Calculated properties

DFT (PBE) run on AuSb2 [Pa-3], at 8 GPa finished: density of states within about 0.4 eV of the Fermi level = 0.391 states/eV per atom
DFT (PBE) run on alpha-Ti finished: density of states within about 0.4 eV of the Fermi level = 1.255 states/eV per atom
r2SCAN meta-GGA run on AlB2-type MoB2 finished: density of states within about 0.4 eV of the Fermi level = 0.458 states/eV per atom
DFT-LDA run on Ag [Fm-3m] finished: density of states within about 0.4 eV of the Fermi level = 0.281 states/eV per atom